Q: What does DFT (r2SCAN) give for a neutral tellurium vacancy defect in Ga$_2$CuTe$_4$ (P$\bar{4}$2m, #111) (supercell size: 28 atoms, reference: pure elements)?
A: The formation enthalpy is 1.50 eV.

Task: estimate the DFT (LDA) result for a neutral indium vacancy defect (site 5 of 6) in GaIn$_6$NAs$_6$ (Cm, #8) (supercell size: 42 atoms, reference: pure elements) (remark: doubtful: it includes the strain energy of another functional's geometry).
Answer: formation enthalpy 3.20 eV

Task: estimate the HSE06+D3(BJ) result for a neutral selenium vacancy defect (site 2 of 5) in Ga$_6$Se$_5$S (P3m1, #156) (supercell size: 36 atoms, reference: pure elements) (remark: doubtful: it includes the strain energy of another functional's geometry).
Answer: formation enthalpy 3.37 eV

Q: What does DFT (r2SCAN) give for a neutral silicon vacancy defect (site 4 of 8) in NiTi$_4$Zr$_3$Si$_8$ (Pm, #6) (supercell size: 32 atoms, reference: pure elements)?
A: The formation enthalpy is 2.62 eV.